[DFT-PBEsol] MgZnHg2SeTe3 (Pmm2): GH = 15.01 GPa, isotropic Young's modulus in the Voigt–Reuss–Hill (VRH) scheme = 40.39 GPa, Poisson's ratio νH in the Hill approximation = 0.346, vL (polycrystal) = 3.153 km/s, vt (polycrystal) = 1.531 km/s, θD from elastic constants = 163.2 K